DFT results

Task: estimate the PET-OMat-S+D3(BJ) (machine-learned potential) result for Bi4AsSe4Br (C2/m).
Answer: Hill shear modulus 17.19 GPa, VRH Young's modulus 44.24 GPa and frequency of the highest optical mode at Γ in the computed cell 179.9 cm⁻¹

Q: What does GGA-PBE give for MgZnSi2O6 (R3)?
A: The Hill shear modulus is 94.48 GPa, the VRH Young's modulus is 242.0 GPa, the second-order elastic constant C$_{11}$ is 410.4 GPa, the second-order elastic constant C$_{12}$ is 142.2 GPa, the second-order elastic constant C$_{13}$ is 71.16 GPa and the second-order elastic constant C$_{33}$ is 301.9 GPa.

Q: What does PET-OMat-S (machine-learned potential) give for FeCoNi$_{2}$ (#47)?
A: The Hill shear modulus is 85.42 GPa and the VRH Young's modulus is 222.6 GPa.

Q: What does PBE+D3(BJ) give for Ge$_{3}$As$_{4}$ (#215)?
A: The Hill shear modulus is 31.35 GPa, the VRH Young's modulus is 78.79 GPa, the second-order elastic constant C$_{11}$ is 87.06 GPa, the second-order elastic constant C$_{12}$ is 37.45 GPa, the second-order elastic constant C$_{44}$ is 36.66 GPa and the ν$_{VRH}$ is 0.257.